Cu2O(100) with 5.6 bridging OH per nm² (a model of copper's native oxide), carrying the product of Ru(C6H6)(chd) → C12H13Ru* + H* (by C-H scission, and then H2O leaves to the gas, taking the surface's OH with it), reaction Ru(chd)(C6H5)* + H2 → Ru(C6H5)(H2)* + chd (with the co-reactant's H-H bond parted), 1.43 nm² cell
functional: r2SCAN+rVV10
remark: not checked against measurements; a higher saddle may lie on the way; a lower path may exist; an unconfirmed saddle; the precursor's own reaction is doubtful; the saddle may be that of another motion
activation barrier (from the adsorbed state): 1.22 eV
transition-state energy (relative to the separated reactants): 1.12 eV